Calculated properties

We ran HSE on Sc3Al2N5 (R-3m) ((0001) plane strained biaxially by +3%) and found that its lowest optical phonon at the zone centre (negative if imaginary) is 118.7 cm⁻¹. When AuZn2Al6 (P-62m) is calculated with HSE, the volume is 16.7 Å³ per atom. We ran PET-OMat-S (machine-learned potential) on In2Ga2BN5 (R3m) and found that its volume is 12.3 Å³ per atom. When AuAsO4 (I-4) is calculated with GGA-PBEsol, the bulk modulus is 52 GPa.